Calculated properties

At the DFT (r2SCAN) level, Y12RuGe8Si3 (No. 38) shows a density of 5.62 g/cm³, an energy above competing phases of 80 meV/atom, a cohesive energy of 5.10 eV/atom and a states at Fermi level of 0.56 per eV per atom.
At the DFT (r2SCAN) level, La2SbN (No. 129) shows a density of 6.31 g/cm³, an energy above competing phases of -37 meV/atom, a cohesive energy of 5.39 eV/atom and a states at Fermi level of 0.04 per eV per atom.
At the r2SCAN+rVV10 level, LaY2S4 (R-3m) shows a density of 4.18 g/cm³, an energy above competing phases of 166 meV/atom, a cohesive energy of 5.92 eV/atom and a states at Fermi level of 0.25 per eV per atom.
At the DFT (r2SCAN) level, RbTa2O5F (No. 119) shows a density of 6.27 g/cm³, an energy above competing phases of -1 meV/atom and a cohesive energy of 6.63 eV/atom.
At the DFT (r2SCAN) level, ThCo2 (R-3m) shows a density of 11.93 g/cm³ and a cohesive energy of 5.16 eV/atom.
At the r2SCAN+rVV10 level, the zirconium titanium zinc antimonide Zr3Ti2ZnSb3 (No. 193) shows a density of 7.55 g/cm³, an energy above competing phases of 7 meV/atom, a cohesive energy of 4.94 eV/atom and a states at Fermi level of 0.39 per eV per atom.
At the r2SCAN+U level, the lithium copper fluoride Li2Cu3F8 (No. 212) shows a density of 3.86 g/cm³ and an energy above competing phases of 70 meV/atom.
At the r2SCAN+U level, Ba2Sr2Ni7GaV8O32 (No. 1) shows a density of 4.91 g/cm³ and an energy above competing phases of 23 meV/atom.